rev-vdW-DF2//r²SCAN+rVV10 run on NF3 adsorbed on α-cristobalite SiO2(101) with 4.9 Si-CH3 per nm², coverage 0.61 per nm², intact (remark: not checked against measurements; at best metastable, as a reacted form is lower in r2SCAN+rVV10) finished: adsorption energy (negative if bound) = -0.14 eV